Compound; System; Functional; Remark; Result
V_N near the Si3N4/Al0.25Ga0.75N interface on the polar faces of Al0.25Ga0.75N; 5.5 Å inside a-Si3N4, from interface 1, the metal face (0001) of Al0.25Ga0.75N against Si3N4, at a 3-fold Si-coordinated site; HISS; "one site in one model; a metastable level in HSE06; the defect moves or rebonds away from this site; the same calculation in HSE06 missed its lab check"; "trap energy E_T − E_V for the +1/0 transition, with respect to the Al0.25Ga0.75N valence band 3.72 eV; trap energy E_T − E_V for the 0/-1 transition, with respect to the Al0.25Ga0.75N valence band 2.27 eV"
V_Al near the SiO2/Al0.25Ga0.75N interface on the polar faces of Al0.25Ga0.75N; distance into Al0.25Ga0.75N from interface 1 of 5.9 Å, interface 1 being the metal-polar (0001) face of Al0.25Ga0.75N against SiO2, neighbours 4 N; HSE06; "one site in one model; not converged with the cell's size; an unsure charge correction; this method missed its lab check"; "trap energy E_T − E_V for the -1/-2 transition, with respect to the Al0.25Ga0.75N valence band 1.65 eV; conduction band minimum of Al0.25Ga0.75N minus the (-1/-2) charge transition level 2.07 eV; E(-1/-2) − E_V, with E_V of amorphous SiO2 2.54 eV; thermodynamic transition level (-1/-2), energy below the conduction band minimum of amorphous SiO2 4.93 eV; trap energy E_T − E_V for the -2/-3 transition, with respect to the Al0.25Ga0.75N valence band 2.15 eV; conduction band minimum of Al0.25Ga0.75N minus the (-2/-3) charge transition level 1.57 eV"